crystal  system  functional  remark  result
polar o-phase (Pca21) ZrO2 (100) film with 6 layers of metal ions and vacuum on both sides  polar axis c, 1×2 cell, bare, doped with 1 Al for Zr and 1 F for O per 51 Å² cell, dopants in the middle layers  r2SCAN on r2SCAN+rVV10 geometries  not checked against measurements; the doped film is only metastable  solution energy (taking up corundum and HF and giving off monoclinic ZrO2 and H2O) -0.164 eV per Al; magnitude of the change on doping in the vacuum-level step 0.05 eV
unsupported ultrathin film of rutile-phase TiO2 (P42/mnm) consisting of 6 cation planes parallel to (110)  (2×1) surface supercell, unpassivated, 1 Al_Ti + 1 F_O per 38 Å², dopants in the top cation layer  r2SCAN on r2SCAN+rVV10 geometries  not checked against measurements  solution energy (taking up corundum and HF and giving off rutile TiO2 and H2O) -0.549 eV per Al; change on doping in the vacuum-level step (face near the dopants minus far face) -0.08 eV
freestanding (-111)-oriented monoclinic HfO2 (P21/c) thin film with a thickness of 6 cation layers  2 H2O adsorbed per face, 2 Al for Hf and 1 O vacancy per 44 Å² cell, dopants in the second cation layer  PBEsol on r2SCAN+rVV10 geometries  not checked against measurements  solution energy (taking up corundum and giving off monoclinic HfO2) 1.068 eV per Al